- H/Si(001)-(2×1) with unrebonded SB-type steps, reaction SiH4(g) + H* → SiH3* + H2(g) (exchange with a surface group; the molecule's Si atom gives one of its own H atoms to the leaving group, and takes the surface's) at a surface Si atom at a step's edge, 4.73 nm² surface cell: rev-vdW-DF2//r²SCAN+rVV10 (remark: not checked against measurements) reactant adsorption energy (negative if bound) -0.19 eV, E_rxn (separated products vs. separated reactants) -0.04 eV, reaction energy from separated reactants to adsorbed products, before desorption -0.08 eV, product desorption energy 0.04 eV
- low-cristobalite SiO2(101) with 4.9 single silanol groups per square nanometre, reaction Zn-O-H* + Hf(NMe2)4 → Zn-O-Hf(NMe2)3* + HNMe2 (next cycle's ligand exchange; following O-H* + ZnMe2 → O-ZnMe* + CH4 and then O-ZnMe* + H2O → O-Zn(OH)* + CH4; the grafted Zn is bonded to one O and one OH of the surface), 1.63 nm² surface cell: r²SCAN+rVV10 (remark: not checked against measurements) reactant adsorption energy (negative if bound) -2.07 eV, E_rxn (separated products vs. separated reactants) -1.51 eV, reaction energy from separated reactants to adsorbed products, before desorption -2.82 eV, product desorption energy 1.31 eV